DFT results

We ran RPBE//rev-vdW-DF2 on an adlayer of atomic Mo on Mo/N-terminated β-Mo2N(001) (1.08 nm² cell) (remark: not checked against measurements; at best metastable in rev-vdW-DF2; lies above a mixture of thinner and denser layers in rev-vdW-DF2) and found that its average formation energy per adsorbate with respect to solid Mo, 11.1 adsorbates/nm² is 0.94 eV.